DFT results

Ga<sub>2</sub>Ir<sub>2</sub>LaSr [P-3m1], (11-20) slab, d<sub>slab</sub> = 4.3 Å by r²SCAN+rVV10+SOC => calculated band gap 0.00 eV
ordered Rb0.5K0.5C [Pnma], (010) surface plane, 14.3 Å thick by HSE06 hybrid DFT => calculated band gap 3.61 eV
Ag<sub>3</sub>Au<sub>2</sub>Pd<sub>2</sub> [C2/m], (100) slab, d<sub>slab</sub> = 8.8 Å by HSE06 hybrid DFT => calculated band gap 0.00 eV
Au<sub>2</sub>Nb<sub>3</sub> [I4/mmm], (110) slab, d<sub>slab</sub> = 9.5 Å by HISS => calculated band gap 0.00 eV
Ga<sub>3</sub>Ti<sub>2</sub> [P4/m], (100) slab, d<sub>slab</sub> = 9.3 Å by HSE06 hybrid DFT => calculated band gap 0.00 eV
YbPdZn, (001) film, about 8 Å thick, with La for the outermost Yb by r2SCAN meta-GGA (remark: 4f levels left out) => calculated band gap 0.00 eV
AgZn4 [Immm], (110) surface, 9.2 Å film by DFT (PBEsol) => calculated band gap 0.00 eV
YAsO [Imm2] by DFT-LDA => calculated band gap 0.00 eV
CoMoNi<sub>2</sub> [I4/mmm] by HSE06 hybrid DFT => calculated band gap 0.00 eV
F<sub>4</sub>LiLu [I4<sub>1</sub>/a], (101) slab, d<sub>slab</sub> = 9.2 Å by DFT-LDA => calculated band gap 6.06 eV; vs experiment: bulk F4LiLu (scheelite, I41/a): band gap = 11.0 eV
LiAlH4 [I41/a], (001) surface, 13.0 Å film by HLE16 => calculated band gap 5.39 eV
AlMo<sub>2</sub>Ti<sub>3</sub> [P4/mmm] by optB88-vdW => calculated band gap 0.00 eV
CaMgLa2 [P4/mmm], (110) surface, 8.5 Å film by MVS => calculated band gap 0.00 eV
PTeY<sub>2</sub> [R-3m], (11-20) slab, d<sub>slab</sub> = 6.1 Å by r2SCAN meta-GGA => calculated band gap 0.00 eV
Co<sub>4</sub>Ir<sub>4</sub>RhTi<sub>3</sub> [P2/m] by HSE06 hybrid DFT (remark: doubtful: the cell isn't fully relaxed) => calculated band gap 0.00 eV
CaZrO3 [R3c], (11-20) surface, 8.4 Å film by HSE06 hybrid DFT => calculated band gap 5.12 eV
MoS<sub>2</sub>Se<sub>2</sub>Ta [P2/m], two-dimensional (2D) nanosheet, 1 layer thick by r²SCAN+D3(BJ) => calculated band gap 0.00 eV
NiVO4 [C2/m] by HSE06 hybrid DFT (remark: doubtful) => calculated band gap 0.45 eV
beta-CO<sub>2</sub>Rb, (010) slab, d<sub>slab</sub> = 11.3 Å by HSE06 hybrid DFT => calculated band gap 0.00 eV
Y6Zn5Al [Cmmm], (010) surface, 15.0 Å film by DFT (PBEsol) => calculated band gap 0.00 eV
Co<sub>3</sub>Ni<sub>8</sub> [C2/m], (100) slab, d<sub>slab</sub> = 11.3 Å by LDA (VWN) => calculated band gap 0.00 eV
Co<sub>2</sub>Ir<sub>3</sub>Ru [P-1] by DFT-LDA (remark: not the ground state) => calculated band gap 0.00 eV
Pd<sub>8</sub>Pt<sub>2</sub>Rh [C2/m], (001) slab, d<sub>slab</sub> = 17.7 Å by r²SCAN+SOC => calculated band gap 0.00 eV
O<sub>4</sub>WZn<sub>2</sub> [C2/c], (001) slab, d<sub>slab</sub> = 6.5 Å by DFT (PBEsol) (remark: doubtful: the cells may differ in a second way, such as a distortion that only some of them made, so their differences needn't come from the stated change) => calculated band gap 1.53 eV
N<sub>4</sub>W<sub>3</sub>Zr<sub>3</sub> [C2], (100) slab, d<sub>slab</sub> = 15.7 Å by DFT (PBEsol) => calculated band gap 0.00 eV
AgBr<sub>2</sub>Cl<sub>6</sub>Cu<sub>3</sub> [Cm] by HSE06+D3(BJ) (remark: doubtful: a missing or small moment may come from starting with too little spin, or none) => calculated band gap 0.00 eV
FeGeSc [I4/mmm] by DFT (PBEsol) => calculated band gap 0.00 eV
Co<sub>3</sub>Ga<sub>4</sub> [R-3m] by HSE06 hybrid DFT => calculated band gap 0.00 eV
Cs<sub>3</sub>GaO<sub>6</sub>Tl<sub>2</sub> [C2/m] by evGW@r²SCAN => calculated band gap 2.62 eV
Br<sub>6</sub>MnV<sub>2</sub> [C2/m], two-dimensional (2D) nanosheet, 1 layer thick by r²SCAN+rVV10 (remark: not the ground state) => calculated band gap 1.65 eV
Se<sub>3</sub>Sn<sub>2</sub> [Pnma], (010) slab, d<sub>slab</sub> = 8.0 Å by HSE06 hybrid DFT (remark: doubtful: the cells may differ in a second way, such as a distortion that only some of them made, so their differences needn't come from the stated change) => calculated band gap 2.45 eV
Ca3In2As4 [C2/m] by M06-2X => calculated band gap 3.11 eV